Simulation summary

compound, system, functional, remark, change in adsorption energy relative to the clean surface (positive = weaker binding) [eV]
atomic O adsorbed on Ru(0001) precovered with 1.3 dmbd per nm², "1.59 nm² cell, dmbd: 2,3-dimethylbutadiene", rev-vdW-DF2, this method missed its lab check on clean surfaces; the clean surface's cell may differ in width, -0.06